Simulation summary

Calculations on Tl₂Ag₂USe₄ (010) in C2/m, no. 12 (4.2 Å film) with LDA yield a magnetization M of 0.22 μ_B/atom. With BEEF-vdW, we obtain for NiPtFe₂ (100) in I4/mmm, no. 139 (3.6 Å film) a magnetization M of 1.81 μ_B/atom. With LDA (VWN), we obtain for the (010) surface of Pt4NiGa in Cmmm (11.1 Å film) a magnetization M of 0.14 μ_B/atom. Calculations on a sheet of orthorhombic CuGeO3 in Pmma (2 layers) with rMS-RPBEl (remark: not the ground state) yield a magnetization M of 0.20 μ_B/atom.